Relaxed structures from a DFT study of Hg on Zn's site at the threading screw (c-type) dislocation in ZnO (P63mc)

They can include metastable forms and reference structures, such as a clean host or a free molecule. Learned potentials proposed many of the starting structures, and made any amorphous part.

The defect in the dipole's cell (HgO336Zn335), relaxed in r2SCAN:
672
Lattice="17.7143 -19.567 2.6031 20.9673 19.567 -2.603 0 0 10.4225" pbc="T T T"
O 27.653 12.124 -1.479
O 18.055 12.103 -1.397
O 16.479 14.868 -1.402
O 21.241 12.125 -1.257
O 24.452 12.13 -1.287
Zn 14.756 10.249 -1.073
O 19.628 14.957 -1.139
O 22.846 14.95 -1.085
Zn 16.393 7.486 -0.859
Zn 27.7 10.243 -0.904
Zn 16.383 12.989 -0.855
Zn 26.083 7.441 -0.776
Zn 18.006 10.236 -0.793
O 21.226 17.76 -0.806
Zn 19.61 7.439 -0.671
Zn 21.23 10.244 -0.673
Zn 24.466 10.247 -0.71
Zn 26.093 13.043 -0.692
Zn 17.986 4.656 -0.584
Zn 22.851 7.444 -0.643
Zn 19.611 13.05 -0.639
Zn 22.849 13.043 -0.583
Zn 24.482 4.642 -0.544
Zn 21.228 4.655 -0.486
Zn 17.967 15.832 -0.519
Zn 21.225 15.833 -0.38
Zn 19.615 1.883 -0.243
Zn 22.856 1.876 -0.239
O 35.631 1.864 -0.213
O 5.124 4.647 -0.1
Zn 1.874 0.898 0.12
Zn 5.116 0.889 0.111
O 32.32 1.875 0.105
O 8.301 4.773 0.091
Zn 14.582 -0.883 0.182
Zn 27.581 -0.863 0.19
Zn 8.314 0.846 0.2
Zn 37.303 0.89 0.18
O 9.766 2.13 0.18
Zn 33.975 0.866 0.323
O 34.041 4.658 0.261
O 9.99 7.455 0.417
Zn 16.34 -3.659 0.518
Zn 26.043 -3.672 0.521
Zn 6.727 3.663 0.51
O 11.453 -4.644 0.624
O 11.646 4.649 0.605
O 11.593 10.253 0.557
O 30.965 -4.654 0.658
O 30.817 4.658 0.723
Zn 30.799 -1.54 0.75
Zn 11.537 1.547 0.758
O 13.214 7.469 0.782
Zn 27.599 -6.591 0.926
Zn 13.126 -3.583 0.861
Zn 9.827 3.926 0.932
Zn 8.279 6.579 0.859
O 29.244 7.451 0.926
O 14.811 10.277 0.908
Zn 29.144 -3.942 0.953
Zn 32.494 3.601 0.978
O 8.283 -4.613 1.101
O 13.442 1.999 1.081
O 14.831 4.7 1.135
O 16.425 7.473 1.119
O 27.635 10.246 1.074
O 16.419 13.09 1.118
O 32.732 -1.969 1.216
O 9.959 -1.713 1.214
O 29.218 1.801 1.217
O 27.603 4.645 1.167
Zn 11.54 6.529 1.217
O 26.022 7.448 1.201
O 18.027 10.274 1.184
Zn 11.567 -6.496 1.252
Zn 30.865 -6.52 1.312
O 19.612 7.437 1.307
O 22.823 7.444 1.337
O 21.225 10.267 1.306
O 24.43 10.273 1.268
O 19.629 13.096 1.34
O 26.044 13.09 1.289
Zn 9.952 -9.321 1.393
O 5.104 -4.616 1.418
O 17.988 4.614 1.395
O 24.427 4.623 1.438
Zn 30.925 6.507 1.367
Zn 13.14 9.343 1.378
O 22.833 13.085 1.394
Zn 9.975 -3.689 1.518
O 21.207 4.62 1.494
Zn 29.307 9.317 1.549
Zn 14.738 12.147 1.534
O 18.01 15.913 1.459
Zn 8.352 -6.51 1.625
O 6.715 -1.812 1.592
O 26.018 1.826 1.611
Zn 29.302 3.755 1.588
O 21.226 15.89 1.597
Zn 32.487 -3.84 1.693
O 16.346 1.772 1.66
O 19.578 1.81 1.738
O 22.811 1.815 1.742
Zn 13.146 3.832 1.657
Zn 27.688 6.533 1.717
Zn 14.754 6.591 1.652
Zn 16.366 9.354 1.7
O 3.5 -1.811 1.759
O 35.695 -1.78 1.764
Zn 26.064 9.316 1.81
Zn 17.983 12.135 1.836
Zn 27.67 12.082 1.761
Zn 16.316 14.953 1.811
Zn 17.97 6.522 1.9
Zn 19.599 9.32 1.892
Zn 22.836 9.323 1.932
Zn 24.457 12.122 1.946
Zn 6.762 -3.742 2.018
Zn 16.331 3.725 1.992
Zn 21.213 6.525 2.006
Zn 24.452 6.525 1.952
Zn 21.216 12.121 1.974
O 17.909 -0.991 2.077
O 21.17 -0.977 2.061
O 24.402 -0.979 2.084
O 1.872 0.979 2.102
O 5.136 0.983 2.099
Zn 26.079 3.75 2.051
Zn 19.582 14.921 2.093
Zn 22.837 14.907 2.146
Zn 3.509 -3.737 2.189
O 14.551 -1.047 2.216
O 27.554 -0.995 2.178
Zn 30.422 0.811 2.231
O 8.36 1.014 2.201
O 37.285 0.988 2.162
Zn 19.578 3.736 2.172
Zn 22.827 3.737 2.184
Zn 8.264 -0.923 2.288
Zn 11.06 -0.635 2.267
Zn 27.581 0.939 2.295
Zn 14.627 0.961 2.286
O 33.938 1.021 2.342
O 19.566 -3.754 2.357
O 22.815 -3.757 2.371
Zn 33.971 -0.999 2.439
Zn 17.953 0.948 2.449
Zn 24.431 0.958 2.449
Zn 21.209 17.687 2.414
O 19.585 -14.92 2.455
O 21.196 -6.533 2.547
O 16.316 -3.753 2.496
O 26.063 -3.764 2.516
Zn 1.886 -0.952 2.512
Zn 5.127 -0.958 2.456
Zn 37.313 -0.954 2.53
Zn 21.194 0.952 2.475
O 6.754 3.756 2.5
O 16.32 -14.92 2.559
O 17.962 -12.135 2.644
O 21.207 -12.125 2.607
O 19.583 -9.33 2.64
O 17.961 -6.531 2.608
O 24.444 -6.544 2.641
O 30.591 -1.021 2.561
O 24.421 -12.086 2.723
O 22.814 -9.314 2.669
O 11.547 1.126 2.702
O 14.723 -12.115 2.836
O 16.352 -9.34 2.762
O 14.724 -6.572 2.818
O 13.076 -3.796 2.849
Zn 16.28 -1.806 2.847
Zn 19.545 -1.832 2.79
Zn 22.779 -1.834 2.803
Zn 3.502 1.825 2.823
O 8.35 6.57 2.836
O 26.066 -9.345 2.855
O 27.666 -6.577 2.903
O 29.261 -3.862 2.91
Zn 25.957 -1.836 2.928
Zn 6.722 1.826 2.925
O 9.952 3.853 2.883
Zn 17.972 -15.888 3.038
Zn 21.206 -15.892 3.008
O 13.106 -9.319 3.028
Zn 35.663 1.793 2.959
O 32.443 3.785 2.967
O 9.993 9.323 3.014
O 11.478 -12.111 3.143
Zn 17.966 -4.624 3.116
Zn 21.185 -4.63 3.052
Zn 24.407 -4.638 3.128
Zn 5.102 4.63 3.121
Zn 14.74 -15.907 3.221
Zn 19.594 -13.089 3.195
Zn 22.808 -13.089 3.237
Zn 19.589 -7.448 3.226
Zn 22.797 -7.435 3.249
O 11.493 -6.508 3.232
Zn 28.983 -1.937 3.161
Zn 9.821 1.924 3.227
O 11.603 6.501 3.199
Zn 16.37 -13.091 3.307
Zn 17.991 -10.279 3.309
Zn 21.198 -10.268 3.267
O 30.914 -6.508 3.294
Zn 14.772 -4.673 3.318
O 30.851 6.503 3.348
Zn 24.394 -10.238 3.385
O 9.887 -9.311 3.372
Zn 16.391 -7.462 3.353
Zn 25.997 -7.468 3.433
Zn 27.564 -4.689 3.428
Zn 13.189 -1.934 3.412
Zn 8.255 4.685 3.397
Zn 34.143 4.665 3.427
O 13.21 9.3 3.357
Zn 14.772 -10.259 3.499
O 9.77 -3.837 3.487
Zn 32.593 1.919 3.521
O 29.249 9.311 3.529
O 14.821 12.121 3.513
Zn 13.152 -13.07 3.56
Zn 27.639 -10.241 3.638
O 8.254 -6.547 3.605
O 32.498 -3.702 3.632
O 13.143 3.59 3.625
O 29.14 3.818 3.567
O 14.79 6.464 3.626
Zn 9.927 7.454 3.636
Zn 13.169 -7.451 3.654
Zn 29.239 -7.436 3.741
O 27.612 6.545 3.697
O 16.411 9.292 3.677
O 27.636 12.107 3.739
Zn 11.558 -10.261 3.809
Zn 11.547 -4.623 3.824
O 26.026 9.321 3.788
Zn 11.544 10.27 3.791
O 18.033 12.115 3.812
O 16.447 14.955 3.789
Zn 30.809 -4.634 3.907
Zn 11.478 4.648 3.859
Zn 30.913 4.616 3.926
O 18.001 6.467 3.878
O 24.425 6.478 3.933
O 19.624 9.291 3.869
O 22.833 9.303 3.911
O 24.446 12.141 3.924
Zn 9.954 -7.455 4.021
O 6.684 -3.648 4.007
O 11.346 -1.37 3.978
O 30.748 1.313 4.032
O 16.372 3.648 3.97
O 26.028 3.652 4.039
O 21.218 6.481 3.984
Zn 13.125 7.45 4.03
O 21.236 12.122 3.954
O 19.591 3.677 4.15
Zn 29.309 7.444 4.143
Zn 14.751 10.258 4.139
O 19.632 14.943 4.076
O 22.853 14.951 4.126
O 3.472 -3.676 4.168
O 22.811 3.674 4.163
O 8.183 -0.791 4.267
O 14.614 0.841 4.285
O 27.541 0.797 4.282
Zn 12.775 1.732 4.346
Zn 14.69 4.617 4.328
Zn 16.35 7.44 4.347
Zn 27.69 10.228 4.317
Zn 16.369 13.056 4.31
Zn 8.278 -4.763 4.384
Zn 9.559 -2.142 4.356
O 5.066 -0.878 4.435
O 34.066 -0.79 4.439
O 17.934 0.891 4.426
O 24.401 0.875 4.431
Zn 28.953 2.101 4.404
Zn 27.629 4.744 4.439
Zn 26.046 7.474 4.443
Zn 17.981 10.24 4.408
O 21.255 17.754 4.396
Hg 31.816 -1.52 4.471
O 1.861 -0.891 4.49
O 37.31 -0.886 4.506
O 21.183 0.892 4.454
Zn 19.585 7.438 4.536
Zn 21.215 10.241 4.538
Zn 24.449 10.261 4.504
Zn 26.088 13.053 4.52
Zn 5.109 -4.655 4.644
Zn 17.938 4.642 4.629
Zn 22.829 7.448 4.57
Zn 19.602 13.036 4.573
Zn 22.842 13.046 4.629
Zn 21.197 4.655 4.725
Zn 24.441 4.651 4.667
Zn 17.981 15.821 4.691
O 16.345 -1.875 4.835
O 19.588 -1.876 4.77
O 22.846 -1.881 4.784
O 3.529 1.873 4.804
Zn 16.241 1.859 4.791
Zn 21.23 15.829 4.824
Zn 6.683 -1.872 4.916
O 26.138 -1.872 4.911
Zn 35.631 -1.871 4.903
O 6.824 1.862 4.909
Zn 26.017 1.867 4.917
O 35.718 1.898 4.947
O 17.964 -15.815 5.017
O 21.216 -15.819 4.988
O 21.214 -4.652 5.032
Zn 3.478 -1.883 4.996
Zn 19.551 1.877 4.96
Zn 22.8 1.876 4.978
O 24.481 -4.653 5.112
O 17.961 -4.65 5.096
O 29.438 -1.917 5.106
O 5.156 4.641 5.103
O 14.712 -15.824 5.198
O 19.598 -13.04 5.173
O 22.835 -13.031 5.218
O 21.216 -10.239 5.246
O 19.593 -7.446 5.205
O 22.84 -7.434 5.229
O 10.152 1.884 5.157
O 16.349 -13.04 5.285
O 17.985 -10.26 5.286
O 16.38 -7.486 5.33
O 14.788 -4.772 5.297
Zn 17.974 -0.887 5.3
Zn 21.213 -0.899 5.292
Zn 24.466 -0.896 5.321
Zn 1.9 0.898 5.331
Zn 5.158 0.891 5.327
O 24.45 -10.226 5.361
O 26.085 -7.453 5.409
O 27.738 -4.663 5.4
O 13.325 -2.125 5.385
Zn 27.803 -0.886 5.408
Zn 14.777 -0.842 5.4
Zn 8.499 0.886 5.406
Zn 37.344 0.888 5.382
O 8.411 4.652 5.366
O 34.142 4.777 5.408
Zn 17.964 -17.739 5.453
O 13.115 -13.003 5.535
O 14.733 -10.233 5.477
O 32.678 2.122 5.504
O 13.101 -7.456 5.637
Zn 19.596 -3.677 5.591
Zn 22.833 -3.686 5.599
Zn 34.166 0.864 5.554
O 10.005 7.446 5.615
Zn 19.597 -14.943 5.687
O 29.344 -7.445 5.723
Zn 16.363 -3.661 5.708
Zn 6.748 3.662 5.74
Zn 16.369 -14.949 5.793
Zn 21.205 -12.119 5.84
O 11.497 -10.256 5.79
Zn 17.994 -6.48 5.834
Zn 21.208 -6.48 5.782
O 11.447 -4.644 5.821
Zn 26.068 -3.673 5.753
O 11.635 4.647 5.831
O 11.598 10.247 5.77
Zn 17.995 -12.139 5.876
Zn 19.601 -9.302 5.873
Zn 22.809 -9.286 5.907
Zn 24.437 -6.478 5.88
O 30.998 -4.614 5.901
O 30.804 4.644 5.924
Zn 24.399 -12.096 5.971
Zn 16.404 -9.333 5.997
O 9.88 -7.46 6.004
Zn 11.555 -1.536 5.968
O 13.203 7.446 6.006
Zn 14.787 -12.115 6.056
Zn 26.037 -9.306 6.087
Zn 14.813 -6.576 6.071
Zn 27.66 -6.498 6.123
Zn 13.265 -3.92 6.14
Zn 29.291 -3.61 6.099
Zn 30.921 1.564 6.078
Zn 9.962 3.59 6.074
Zn 8.335 6.495 6.053
O 29.235 7.472 6.125
O 14.811 10.254 6.117
Zn 13.167 -9.326 6.258
O 9.65 -1.993 6.299
Zn 32.627 3.922 6.259
O 14.811 4.617 6.3
O 16.41 7.44 6.323
O 27.649 10.286 6.295
O 16.461 13.003 6.289
Zn 11.564 -12.131 6.386
Zn 11.556 -6.522 6.435
O 8.263 -4.692 6.359
O 13.135 1.72 6.414
O 29.018 1.976 6.355
O 27.602 4.694 6.416
O 26.018 7.475 6.421
O 18.035 10.232 6.385
Zn 30.866 -6.47 6.538
Zn 11.525 6.501 6.454
O 19.619 7.425 6.515
O 22.83 7.441 6.549
O 21.233 10.262 6.517
O 24.435 10.284 6.482
O 26.061 13.106 6.499
Zn 9.956 -9.331 6.602
O 5.105 -4.606 6.624
O 17.991 4.616 6.612
O 24.439 4.612 6.646
Zn 30.908 6.523 6.553
Zn 13.141 9.323 6.587
O 19.64 13.084 6.553
O 22.845 13.088 6.607
O 32.59 -1.683 6.718
Zn 13.118 3.698 6.72
O 21.219 4.614 6.705
Zn 14.754 12.124 6.73
O 18.051 15.916 6.68
Zn 32.483 -3.671 6.825
O 16.378 1.815 6.788
Zn 14.741 6.515 6.824
Zn 29.313 9.335 6.762
O 21.255 15.891 6.803
Zn 8.341 -6.582 6.875
Zn 9.949 -3.823 6.876
O 6.747 -1.766 6.889
O 35.781 -1.814 6.897
O 19.593 1.812 6.942
O 26.074 1.768 6.893
Zn 29.282 3.825 6.937
Zn 16.364 9.322 6.899
O 3.515 -1.806 6.977
O 22.835 1.804 6.959
Zn 27.683 6.582 6.956
Zn 26.076 9.347 7.027
Zn 18.019 12.077 7.049
Zn 17.97 6.525 7.108
Zn 19.614 9.303 7.103
Zn 22.847 9.321 7.143
Zn 16.464 14.791 7.053
Zn 6.762 -3.719 7.218
Zn 16.332 3.746 7.214
Zn 26.09 3.719 7.249
Zn 21.221 6.518 7.217
Zn 24.459 6.518 7.164
Zn 21.235 12.115 7.187
Zn 24.477 12.135 7.157
O 17.954 -0.98 7.287
O 21.217 -0.979 7.273
O 24.487 -0.996 7.301
O 1.897 0.98 7.314
O 5.169 0.995 7.311
Zn 19.628 14.907 7.304
O 17.984 -17.688 7.434
Zn 3.513 -3.733 7.406
O 27.853 -1.063 7.43
O 14.734 -1.007 7.4
O 37.318 0.986 7.372
O 8.531 1.05 7.439
Zn 19.586 3.737 7.376
Zn 22.839 3.729 7.399
Zn 22.868 14.911 7.357
Zn 8.469 -0.958 7.51
Zn 12.025 0.653 7.47
Zn 14.826 0.931 7.486
Zn 27.776 0.941 7.52
O 22.843 -3.762 7.579
O 19.592 -3.749 7.571
Zn 34.264 -0.91 7.64
Zn 17.967 0.961 7.645
O 34.091 1.034 7.552
Zn 21.271 17.682 7.636
O 19.607 -14.918 7.666
O 16.339 -3.751 7.699
O 26.096 -3.769 7.73
Zn 37.364 -0.955 7.734
Zn 1.903 -0.95 7.726
Zn 5.141 -0.945 7.683
Zn 31.48 -0.541 7.678
Zn 24.458 0.942 7.676
Zn 21.208 0.951 7.685
O 6.769 3.754 7.719
O 16.356 -14.904 7.773
O 21.227 -12.129 7.819
O 17.976 -6.53 7.815
O 21.213 -6.535 7.76
O 17.983 -12.127 7.855
O 24.464 -12.129 7.945
O 19.598 -9.329 7.852
O 22.834 -9.327 7.884
O 24.458 -6.539 7.857
O 11.549 -1.111 7.908
O 14.761 -12.07 8.034
O 16.371 -9.324 7.974
O 14.746 -6.56 8.048
Zn 19.589 -1.825 8.003
Zn 22.84 -1.837 8.005
Zn 3.53 1.831 8.029
O 8.362 6.571 8.029
O 26.075 -9.349 8.062
O 27.692 -6.583 8.096
O 13.142 -3.844 8.091
O 29.338 -3.819 8.084
Zn 16.37 -1.82 8.12
Zn 26.112 -1.822 8.068
O 30.893 1.185 8.056
Zn 6.802 1.808 8.074
O 10.012 3.8 8.063
Zn 17.993 -15.886 8.249
Zn 21.229 -15.89 8.217
O 13.109 -9.308 8.238
Zn 35.751 1.84 8.228
O 32.499 3.863 8.211
O 9.983 9.313 8.224
Zn 17.992 -4.625 8.317
Zn 21.212 -4.63 8.263
Zn 5.118 4.62 8.343
Zn 14.767 -15.886 8.412
Zn 19.609 -13.088 8.407
O 11.486 -12.1 8.369
Zn 19.604 -7.447 8.436
O 11.493 -6.489 8.418
Zn 24.44 -4.628 8.353
Zn 13.272 -1.914 8.427
O 11.6 6.51 8.435
Zn 16.386 -13.076 8.514
Zn 22.826 -13.096 8.452
Zn 18.004 -10.275 8.523
Zn 21.211 -10.27 8.479
Zn 22.816 -7.442 8.46
O 30.929 -6.51 8.519
Zn 8.315 4.674 8.534
O 30.847 6.506 8.534
Zn 24.418 -10.267 8.589
O 9.889 -9.285 8.583
Zn 16.414 -7.456 8.58
Zn 26.021 -7.464 8.629
Zn 14.839 -4.675 8.604
Zn 27.639 -4.679 8.575
Zn 29.213 -1.955 8.63
Zn 9.895 1.939 8.627
Zn 32.641 1.951 8.6
O 13.21 9.31 8.567
Zn 14.788 -10.226 8.715
O 13.322 3.841 8.69
Zn 34.205 4.689 8.715
O 29.252 9.303 8.74
O 14.832 12.109 8.714
Zn 13.202 -12.986 8.787
Zn 27.644 -10.256 8.845
O 8.307 -6.453 8.849
O 32.669 -3.849 8.802
O 9.954 -3.578 8.844
O 14.841 6.55 8.805
Zn 13.17 -7.437 8.855
O 29.279 3.624 8.905
O 27.654 6.477 8.931
Zn 9.922 7.447 8.857
O 16.432 9.322 8.88
Zn 11.557 -10.241 9.023
Zn 29.251 -7.44 8.954
Zn 11.544 4.626 9.03
O 26.046 9.301 9.003
Zn 11.536 10.25 9
Zn 11.618 -4.635 9.075
Zn 30.878 -4.617 9.086
O 18.021 6.478 9.09
O 24.444 6.471 9.142
O 19.641 9.288 9.081
O 22.843 9.3 9.121
O 6.724 -3.642 9.196
O 11.742 1.38 9.185
O 26.056 3.65 9.227
O 16.409 3.651 9.203
Zn 30.96 4.649 9.173
O 21.236 6.479 9.195
Zn 13.141 7.457 9.222
Zn 9.973 -7.434 9.255
O 31.056 -1.436 9.261
O 3.505 -3.674 9.384
O 19.623 3.677 9.356
O 22.84 3.676 9.376
Zn 29.32 7.441 9.372
O 8.486 -0.837 9.509
O 14.904 0.795 9.467
O 27.771 0.828 9.515
Zn 6.746 -7.427 9.57
Zn 8.409 -4.605 9.551
Zn 10.331 -1.721 9.568
O 34.258 -0.808 9.612
O 18.023 0.88 9.624
Zn 29.57 1.762 9.597
Zn 13.529 2.148 9.56
Zn 27.722 4.628 9.616
Zn 14.816 4.767 9.583
Zn 32.881 -2.163 9.694
O 1.913 -0.893 9.705
O 5.161 -0.888 9.659
O 37.384 -0.881 9.712
O 21.232 0.892 9.664
O 24.472 0.886 9.652
Zn 5.159 -4.637 9.857
Zn 6.857 -1.853 10.018
O 19.547 -1.875 9.984
O 22.796 -1.886 9.985
O 26.016 -1.897 10.048
O 3.498 1.874 10.011
Zn 26.154 1.856 10.04
O 16.256 -1.861 10.104
O 6.743 1.877 10.062
Zn 16.408 1.875 10.11
O 17.977 -15.812 10.23
O 21.227 -15.814 10.197
O 21.188 -4.653 10.243
Zn 3.547 -1.877 10.2
Zn 35.78 -1.887 10.216
O 24.442 -4.662 10.332
O 17.927 -4.643 10.299
O 14.731 -15.8 10.401
O 19.594 -13.033 10.385
O 22.831 -13.043 10.429
O 19.572 -7.44 10.416
O 22.817 -7.442 10.437
O 12.927 -1.881 10.358
O 16.352 -13.025 10.495
O 17.968 -10.24 10.501
O 21.204 -10.241 10.457
Zn 17.924 -0.889 10.516
Zn 21.176 -0.899 10.5
Zn 24.403 -0.895 10.519
O 24.431 -10.247 10.564
O 26.035 -7.505 10.607
O 16.336 -7.439 10.555
O 27.61 -4.799 10.552
O 14.674 -4.649 10.574
O 29.003 -2.168 10.585
Zn 17.995 -17.736 10.667
O 14.729 -10.22 10.692
O 13.131 -12.995 10.762
O 13.084 -7.445 10.834
Zn 19.571 -3.678 10.799
Zn 22.806 -3.684 10.811
Zn 19.61 -14.937 10.898
O 29.321 -7.463 10.939
Zn 16.392 -14.929 10.999
O 11.494 -10.247 11
Zn 21.193 -6.481 10.991
Zn 17.997 -12.122 11.088
Zn 21.208 -12.121 11.051
Zn 19.594 -9.296 11.085
Zn 22.802 -9.293 11.113
Zn 17.978 -6.47 11.053
Zn 24.418 -6.488 11.081
Zn 24.404 -12.118 11.169
Zn 16.389 -9.296 11.21
O 9.889 -7.446 11.23
Zn 14.801 -12.094 11.282
Zn 26.014 -9.344 11.298
Zn 14.755 -6.49 11.266
Zn 13.162 -9.305 11.471
Zn 11.56 -12.124 11.586
O 17.952 -17.692 12.648
